Computed values

the study of adsorption in HSE06+D4 (starting from r2SCAN's structures) predicts that the (100) surface of rock-salt MgSe [Fm-3m] has an energy of adsorption of CO from the D4-corrected HSE06 hybrid functional of -0.48 eV. the study of adsorption in HSE06+D4 (starting from r2SCAN+rVV10's structures) predicts that a (10-2)-oriented monoclinic Bi1 Sb3 Se6 surface [P2_1/m] has an energy of adsorption of CO from the D4-corrected HSE06 hybrid functional of -0.15 eV. the study of adsorption in HSE06+D4 (starting from r2SCAN's structures) gives a (011)-oriented orthorhombic B4 Mo1 Nb2 Ti3 surface [Amm2] an energy of adsorption of CO from the D4-corrected HSE06 hybrid functional of -3.73 eV. the study of adsorption in HSE06+D4 (starting from r2SCAN+rVV10's structures) predicts that the (103) surface of NbP [I41md] has an energy of adsorption of CO from the D4-corrected HSE06 hybrid functional of -3.03 eV.